[AM05] Hf2ZrTi6CN2 (space group Cm): DOS near E_F (about ±0.4 eV) = 0.676 states/eV per atom, E_mix (ref. Zr3Ti6CN2 and Hf3Ti6CN2, both C2/m) = 1.807 meV/atom
[DFT-r2SCAN] Cd2InBi (space group P4/mmm): DOS near E_F (about ±0.4 eV) = 0.441 states/eV per atom, highest phonon frequency at q = 0 for the cell used in the calculation = 100.3 1/cm
[vdW-DF3-opt2] Pt5Se6Te4 (space group P3m1): DOS near E_F (about ±0.4 eV) = 0.346 states/eV per atom
[DFT-HSE06] Nb3CuAu2Zn6 intermetallic (space group Cmmm): DOS near E_F (about ±0.4 eV) = 0.328 states/eV per atom
[DFT (LDA)] HfNiSi (space group Pnma): DOS near E_F (about ±0.4 eV) = 0.405 states/eV per atom
[SCAN] Ni2AuSn intermetallic (space group I4/mmm): DOS near E_F (about ±0.4 eV) = 0.546 states/eV per atom
[WC] magnesium cadmium boride (MgCdB4) (space group Pmmm): DOS near E_F (about ±0.4 eV) = 0.213 states/eV per atom
[DFT (LDA)] Mn2NiGe (space group P4/mmm): DOS near E_F (about ±0.4 eV) = 1.055 states/eV per atom, spin polarization near the Fermi level = -18.26 %, largest local magnetic moment (spin contribution) = 2.575 μB
[OFR2] Nb2Ga3Pd3 intermetallic (space group C222): DOS near E_F (about ±0.4 eV) = 0.740 states/eV per atom
[r2SCAN+D3(BJ)] HfTi4S4Se6 (space group P3m1), uniaxial strain ∥ [1-100]: -3.6%: DOS near E_F (about ±0.4 eV) = 0.273 states/eV per atom, strain energy per atom = 11.07 meV/atom, uniaxial stress σ (positive in tension) = -4.585 GPa
[DFT-r2SCAN] Ti3Zn6SiGe2 (space group C2/m): DOS near E_F (about ±0.4 eV) = 0.330 states/eV per atom, highest phonon frequency at q = 0 for the cell used in the calculation = 330.2 1/cm, E_mix (ref. TiZn2Si and TiZn2Ge, both P4/mmm) = 1.449 meV/atom
[DFT-r2SCAN] HfTa2W3C6 (space group P4/mmm), on the lattice of HfTa2Nb3C6: DOS near E_F (about ±0.4 eV) = 0.400 states/eV per atom
[rVV10] SnPtS2SeTe (space group Cm): DOS near E_F (about ±0.4 eV) = 0.147 states/eV per atom, highest phonon frequency at q = 0 for the cell used in the calculation = 270.9 1/cm, E_mix (ref. Pt2S2SeTe and Sn2S2SeTe, both Cm) = -40.33 meV/atom
[DFT-HSE06] Sn4Ge3Pb3 (space group R3m): DOS near E_F (about ±0.4 eV) = 0.110 states/eV per atom
[r2SCAN+rVV10] strontium calcium phosphide (Sr7CaP4) (space group R3m): DOS near E_F (about ±0.4 eV) = 0.460 states/eV per atom, E_mix (ref. Sr2P and Ca2P, both R-3m) = 1.734 meV/atom
[DFT-PBEsol] hafnium titanium nitride (Hf2TiN2) (space group C2/m): DOS near E_F (about ±0.4 eV) = 0.519 states/eV per atom, highest phonon frequency at q = 0 for the cell used in the calculation = 546.0 1/cm
[rev-vdW-DF2] Sc6TeS12 (space group R-3): DOS near E_F (about ±0.4 eV) = 0.185 states/eV per atom
[SCAN+rVV10] InGa4N4Sb (space group Cm): DOS near E_F (about ±0.4 eV) = 0.116 states/eV per atom
[r2SCAN+D3(BJ)] SnMo3S5Te3 (space group P3m1) (remark: doubtful): DOS near E_F (about ±0.4 eV) = 0.189 states/eV per atom
[MS-B86bl] Sr2Ca2Ru4SiGe3 (space group I4mm), (001) in-plane biaxial strain of +2.4%, no out-of-plane cell relaxation: DOS near E_F (about ±0.4 eV) = 0.376 states/eV per atom
[SCAN] Ba4GeP (space group P4/mmm): DOS near E_F (about ±0.4 eV) = 0.521 states/eV per atom
[rev-vdW-DF2] BaAgSn (space group C2): DOS near E_F (about ±0.4 eV) = 0.388 states/eV per atom
[r2SCAN+SOC] W3Pt intermetallic (space group P2/m): DOS near E_F (about ±0.4 eV) = 0.697 states/eV per atom
[DFT (LDA)] tantalum manganese sulfide (TaMnS4) (space group P2/m): DOS near E_F (about ±0.4 eV) = 0.586 states/eV per atom, spin polarization near the Fermi level = -21.91 %, largest local magnetic moment (spin contribution) = 2.666 μB